First-principles data

Q: What does r2SCAN+rVV10 give for Sn3O4 [P2_1/c]?
A: The E_form is -1.6 eV atom⁻¹.

Q: What does r2SCAN+D4 give for HfTe6 [C2/m]?
A: The E_form is -0.4 eV atom⁻¹.

Task: estimate the r²SCAN result for YPt6Ga4 [P-6m2].
Answer: E_form -0.7 eV atom⁻¹

Task: estimate the r²SCAN result for Y4Ge3 [I-43d].
Answer: E_form -1.0 eV atom⁻¹

Task: estimate the r²SCAN result for Cu2SiS3 [C2].
Answer: E_form -0.5 eV atom⁻¹

Q: What does r²SCAN give for Y5Ta2N5 [I4/mmm]?
A: The E_form is -1.6 eV atom⁻¹.

Task: estimate the r²SCAN result for Co9PtAl5Te2 [I4mm].
Answer: E_form -0.2 eV atom⁻¹

Q: What does DFT-LDA give for ScCu4In [F-43m]?
A: The E_form is -0.3 eV atom⁻¹.

Task: estimate the r²SCAN result for AlTiO3F [P4_2/m].
Answer: E_form -3.4 eV atom⁻¹

Q: What does r2SCAN+rVV10 give for KTaAs2 [P-4m2]?
A: The E_form is -0.2 eV atom⁻¹.

Q: What does r²SCAN give for Co3Ir [P2_1/m]?
A: The E_form is 0.0 eV atom⁻¹.

Task: estimate the r²SCAN result for Mg2Zn5AlOF15 [Pmm2].
Answer: E_form -3.0 eV atom⁻¹